DFT results

vdW-DF-cx predicts that K2La2SSe3 (P3m1) (remark: doubtful) has an orientationally averaged effective hole mass (harmonic average) of 0.785 m0. SOGGA predicts that Cs3NaS (Pm-3m, cubic) (remark: doubtful: the gap is so narrow that the bands may be inverted) has an orientationally averaged effective hole mass (harmonic average) of 0.856 m0.